Simulation summary

compound & space group & system & theory & remark & result \\
\hline
tetragonal IrLaSi & P4/nmm & - & DFT (LDA) & doubtful: the gap is so narrow that the bands may be crossed or inverted & calculated smallest direct gap 0.271 eV \\
In2Al2N3Sb & Cm & - & r2SCAN+SOC & doubtful: it includes the strain energy of another functional's geometry & formation energy -0.37 eV/atom \\
tetragonal In4NiRh2 & I4/mmm & - & DFT-PBEsol & - & bulk modulus 134 GPa \\
monoclinic AcNaSe3Sr2Te & Pm & - & MACE-MPA-0 (machine-learned potential) & - & formation energy -1.81 eV/atom \\
cubic CoSbTe & P2_13 & - & SevenNet-0 (machine-learned potential) & - & Poisson's ratio (Hill average) 0.356; longitudinal speed of sound in a polycrystal 4.130 km/s; transverse speed of sound in a polycrystal 1.952 km/s; elastic Debye temperature 238.6 K \\
monoclinic AlGa3InP5 & Cm & - & DFT-PBEsol & - & Vickers hardness (empirical estimate) 6.975 GPa; longitudinal speed of sound in a polycrystal 5.991 km/s; transverse speed of sound in a polycrystal 3.411 km/s; elastic Debye temperature 408.1 K \\
tetragonal Ge2HfW2Zr & I4mm & - & BLYP & - & density of states within about 0.2 eV of the Fermi level 0.490 states/eV per atom \\
trigonal As4Ba3Cd2Cu2 & P-3m1 & - & DFT-PBEsol & - & volume 25.2 Å³/atom \\
triclinic Br2Cl6I3Sb & P-1 & P = 6 GPa & r2SCAN+D3(BJ) & without LO-TO splitting & highest zone-center phonon 390 cm-1 \\
rhombohedral PtTi4 & R-3m & - & r2SCAN+SOC & - & formation energy -0.49 eV/atom \\
orthorhombic HfSnTi2 & Cmcm & - & DFT (r2SCAN) & - & electron-phonon coupling constant λ 0.294; electrons' mean free path at 300 K 5.401 nm \\
InNi2Sn & P4/mmm & - & hybrid DFT (HSE06) & - & formation energy -0.16 eV/atom \\